crystal & case & functional & remark & XPS chemical shift of Ta 4f7/2 from the substrate component [eV] \\
\hline
structurally distorted (100)-oriented cubic TaN with a bare surface & surface Ta atom (bonded to 5 N, and to O of the adsorbate; 0.6 Å below the adsorbate-free surface's top heavy atom; one of 2 alike) beside reacted EtCOOH (split into C3H5O2 (on Ta) and H (on Ta)), coverage 0.65 per nm² & PBEsol ΔSCF on r²SCAN+rVV10 geometries & its lab check passed, but had no case like this; the thin slab distorts; the surface is metastable, as it has a lower form; the slab is probably too thin, so it may be 0.4 eV off; other products may be lower & -0.13 \\